Calculated properties

Formula & Space group & Functional & Remark & ΔH$_{f}$ [eV/atom] \\
\hline
ScTaO4 & Cmc21 & r²SCAN & doubtful: it includes the strain energy of another functional's geometry & -3.36 \\
Hf$_{4}$S$_{5}$Se$_{3}$ & Cm & vdW-DF-cx & doubtful: it includes the strain energy of another functional's geometry & -1.64 \\
Ru-Ni compound RuNi & C2/m & LDA & - & 0.09 \\
AuIn2Sn2 & Fmm2 & GGA-PBE & doubtful: it includes the strain energy of another functional's geometry & 0.02 \\